First-principles data

r2SCAN+rVV10 run on α-cristobalite SiO2(101) with 4.9 single silanols per nm², reaction O-H* + B(OMe)3 → O-B(OMe)2* + MeOH (first ligand exchange), 1.63 nm² cell finished: final-state B–O bond length (new bond) = 1.36 Å